[r2SCAN meta-GGA] low-density amorphous InGaZnO4 (5.24 g/cm³), Zn atom (bonded to 4 O at 1.91 to 2.09 Å), defect-free, quenched sample 8 (remark: such values missed their lab check; a learned potential made the glass): ⁶⁷Zn quadrupole coupling constant (C_Q) = 24.9 MHz, quadrupolar asymmetry = 0.82